DFT results

When a neutral missing In atom (v(In)) (site 2 of 2) in ordered In0.6Al0.4As (space group C2/m) (30-atom cell, chemical potentials of the pure elements) is calculated with HSE (remark: doubtful: it includes the strain energy of another functional's geometry), the defect formation enthalpy ΔHf is 1.58 eV.
When a neutral missing As atom (v(As)) (site 2 of 4) in In6GaAs7 (space group I-4m2) (28-atom cell, chemical potentials of the pure elements) is calculated with GGA-PBEsol, the defect formation enthalpy ΔHf is 2.32 eV.
We ran HSE on a neutral Hg-on-Zn antisite (Hg(Zn)) (site 2 of 3) in Hg3Zn3SeTe5 (space group Pm) (24-atom cell, chemical potentials of the pure elements) (remark: doubtful: it includes the strain energy of another functional's geometry) and found that its defect formation enthalpy ΔHf is 0.83 eV.
We ran SevenNet-l3i5 (machine-learned potential) on a neutral S vacancy (site 5 of 6) in WVS3Te (space group P3m1) (36-atom cell, from the pure elements) (remark: doubtful: it includes the strain energy of another functional's geometry) and found that its defect formation enthalpy ΔHf is 0.93 eV.
When a neutral Al-on-As antisite (site 5 of 7) in In3Ga3AlAs7 (space group P1) (28-atom cell, from the pure elements) is calculated with HSE (remark: doubtful: it includes the strain energy of another functional's geometry), the defect formation enthalpy ΔHf is 3.01 eV.
When a neutral Ga vacancy in CrCo2GaC (space group P4/mmm) (30-atom cell, from the pure elements) is calculated with HSE (remark: doubtful: it includes the strain energy of another functional's geometry), the defect formation enthalpy ΔHf is 1.33 eV.
When a neutral Bi-on-Ca antisite (Bi(Ca)) in CaPd3Bi (space group Imma) (30-atom cell, chemical potentials of the pure elements) is calculated with OFR2 (remark: doubtful: it includes the strain energy of another functional's geometry), the defect formation enthalpy ΔHf is 1.45 eV.
When a neutral missing Al atom (v(Al)) in ordered Sc0.25Ga0.5Al0.25N (space group Amm2) (32-atom cell, chemical potentials of the pure elements) is calculated with r²SCAN, the defect formation enthalpy ΔHf is 8.95 eV.